DFT results

| Compound | Case | Theory | Result |
|---|---|---|---|
| aqueous [Co(C4H4O4)(H2O)5] | octahedral, quartet, ligand bound by 1 carboxyl O; ligand, in any protonation state: succinate | ωB97M-V/SMD//B3LYP-D4 with no outer waters | intrinsic atomic orbital charge on Co 1.42 e; intrinsic atomic orbital charge on the succinate ligand -1.60 e; mean intrinsic atomic orbital charge per water ligand 0.03 e; intrinsic atomic orbital charge on the most positive H 0.433 e; spin population on Co 2.80 |
| aqueous [Co(C4H3O6)(H2O)3]⁻ | octahedral, quartet, ligand bound by 1 alcohol O, 1 alcohol OH and 1 carboxyl O, protonated at coordinated alcohol O; ligand, in any protonation state: L-tartrate | ωB97M-V/SMD//B3LYP-D4 with no outer waters | intrinsic atomic orbital charge on Co 1.38 e; intrinsic atomic orbital charge on the L-tartrate ligand -2.57 e; mean intrinsic atomic orbital charge per water ligand 0.06 e; intrinsic atomic orbital charge on the most positive H 0.436 e; spin population on Co 2.76 |
| aqueous [Co(HO2)(H2O)5]⁺ | octahedral, quartet, ligand bound by 1 O, protonated at O; ligand, in any protonation state: peroxide | ωB97M-V/SMD//B3LYP-D4 with no outer waters | intrinsic atomic orbital charge on Co 1.40 e; intrinsic atomic orbital charge on the HO2 ligand -0.75 e; mean intrinsic atomic orbital charge per water ligand 0.07 e; intrinsic atomic orbital charge on the most positive H 0.433 e; spin population on Co 2.76 |
| aqueous [Co(C2O4)(H2O)4]⁺ | octahedral, singlet, ligand bound by 2 carboxyl O; ligand, in any protonation state: oxalate | ωB97M-V/SMD//B3LYP-D4 with no outer waters | intrinsic atomic orbital charge on Co 1.48 e; intrinsic atomic orbital charge on the oxalate ligand -1.31 e; mean intrinsic atomic orbital charge per water ligand 0.21 e; intrinsic atomic orbital charge on the most positive H 0.453 e |
| aqueous [CoCl4]²⁻ | tetrahedral, quartet | ωB97M-V/SMD//B3LYP-D4 with no outer waters | intrinsic atomic orbital charge on Co 1.22 e; mean intrinsic atomic orbital charge per Cl ligand -0.81 e; spin population on Co 2.73 |